Computed values

We ran r²SCAN+rVV10 on the scandium hafnium silicide ScHf₃Si₄ (Pmm2) and found that its bulk modulus is 149 GPa.